Calculated properties

(1 3 0)-oriented La₂O₅Sr₂ surface (Cmcm, no. 63); the study of adsorption in HSE06 (starting from r2SCAN's structures); DFT-HSE06 adsorption energy of atomic fluorine: 0.204 eV
(1 0 1)-oriented Ga₂O₆Sr₃ surface (I4/mmm, no. 139); the study of adsorption in HSE06 (starting from r2SCAN's structures); DFT-HSE06 adsorption energy of atomic fluorine: 0.546 eV